Crystal; System; Theory; Remark; Quadrupole coupling C_Q of ¹¹⁵In [MHz]
amorphous InGaZnO4; "In atom (bonded to 6 O; 3.62 Å from the defect) at an O vacancy (charge +2; the missing O was bonded to 2 Ga and 1 Zn; nearest metals Ga at 2.3 Å, Zn at 2.4 Å, Ga at 2.4 Å, Ga at 3.1 Å and In at 3.5 Å)"; HSE06 on r2SCAN geometries; "such values missed their lab check, which had only other elements; a learned potential made the glass"; 191